[DFT (r2SCAN)] V_O near the SiO2/4H-SiC interface, polar (0001) and (000-1) faces, 3.5 Å into the amorphous SiO2 from interface 1, the Si face, (0001), of 4H-SiC against SiO2, total charge 0, reaction: Si-Si + a free H atom → Si• + H-Si, or a bridge of H (remark: one path at one site in one model; the products have a lower arrangement; not checked against measurements): final-state energy vs. neutral site plus a gas-phase H atom = -1.80 eV
[r2SCAN+rVV10] oxygen vacancy near the GeO2/Ge(001) interface, 5.1 Å into the amorphous GeO2 from interface 2, total charge 0, reaction: Ge-Ge + a free H atom → Ge• + H-Ge, or a bridge of H (remark: one path at one site in one model; may include a change elsewhere in the stack; not checked against measurements): final-state energy vs. neutral site plus a gas-phase H atom = -2.35 eV
[DFT (r2SCAN)] O vacancy near the interface of SiO2 on the polar faces of Al0.25Ga0.75N, 5.9 Å into the amorphous SiO2 from interface 1, the metal face, (0001), of Al0.25Ga0.75N against SiO2, total charge 0, reaction: among the atoms of Si-Si + a free H atom, a step that forms Si-H (remark: one path at one site in one model; not checked against measurements): final-state energy vs. neutral site plus a gas-phase H atom = -3.18 eV